## β-Ga2O3 (C2/m) with B on 1.67% of the Ga sites (6.3×10²⁰ cm⁻³), periodic array of neutral dopants, site beside 4 O, at the undoped r2SCAN lattice, site symmetry m, no spin-orbit coupling
LAK on r2SCAN geometries results
remark: not checked against measurements; another form is close in energy, and other methods may prefer it
shift on doping of the lowest level into which the valence band edge splits: -0.093 eV
spectral weight of the lowest level into which the valence band edge splits: 13 %
shift on doping of the second-lowest level into which the valence band edge splits: 0.012 eV
spectral weight of the second-lowest level into which the valence band edge splits: 77 %